First-principles data

Task: estimate the r2SCAN result for Ca2 Pt1 Si3 (P6/mmm).
Answer: stiffness coefficient c11 220 GPa, stiffness coefficient c12 71.0 GPa, stiffness coefficient c13 31.6 GPa, stiffness coefficient c33 97.5 GPa and stiffness coefficient c44 39.8 GPa

Task: estimate the r2SCAN result for Ru3 Ti2 V1 (P4/mmm).
Answer: E_form -0.65 eV atom⁻¹